Simulation summary

* a-InGaZnO<sub>4</sub> at a low density of 4.75 g/cm³, H atom (of a hydroxyl; nearest O at 0.980 and 2.08 Å; its O has In at 2.22 Å (which has 5 O), In at 2.27 Å (5 O), In at 2.33 Å (5 O)) at an O vacancy holding two H (charge +2; as one H on metal and a hydroxyl; the missing O was bonded to 2 In, 1 Ga and 1 Zn; nearest metals Ga at 1.9 Å, In at 2.2 Å, In at 2.6 Å, Zn at 2.6 Å and Zn at 3.5 Å): HSE06 on r²SCAN geometries (remark: such values missed their lab check, which had only other elements; a learned potential made the glass) ²H quadrupole coupling constant C_Q 0.258 MHz, asymmetry η<sub>Q</sub> of the quadrupole coupling tensor 0.07